Formula & Symmetry & System & Functional & Result \\
\hline
Sr$_2$BaO$_3$ & Immm, No. 71 & - & MACE-MPA-0 (machine-learned potential) & minimum optical phonon frequency ω$_{min}$ at the Γ point (imaginary modes negative) -153.6 cm-1 \\
AgBaO$_2$ & P4/mmm, No. 123 & - & DFT-HSE06 & minimum optical phonon frequency ω$_{min}$ at the Γ point (imaginary modes negative) 95.56 cm-1 \\
AgCsPo & P4/nmm, No. 129 & under biaxial strain of +1% in the (001) plane & CAM-B3LYP+SOC & minimum optical phonon frequency ω$_{min}$ at the Γ point (imaginary modes negative) 24.20 cm-1 \\
MgY2GeN4 & I-42m & - & DFT-PBEsol & minimum optical phonon frequency ω$_{min}$ at the Γ point (imaginary modes negative) 163.3 cm-1; one-third of the trace of the high-frequency dielectric tensor 6.346; zero-frequency electronic refractive index (directional average) 2.519; optical birefringence (extraordinary minus ordinary) 0.049 \\